Calculated properties

compound & symmetry & theory & isotropic aggregate V_S [km s⁻¹] & θ_D from the mean sound velocity [K] \\
\hline
La2Cu4As3P & Amm2, #38 & MACE-MPA-0 (machine-learned potential) & 2.027 & 257.1 \\
Al4PAsSb2 & Amm2, #38 & r2SCAN & 3.235 & 364.1 \\